compound; system; theory; remark; electron work function [eV]
MoSe2; sheet; WC; -; 5.07
Ge2P2Te; sheet; PW91; -; 4.98
CrSSe; sheet, lattice fixed to that of VSSe; MS2; doubtful; 5.74
TiSn2S3Se3; sheet, -0.5% uniaxial strain along a shortest lattice vector; DFT-PBEsol; doubtful; 5.91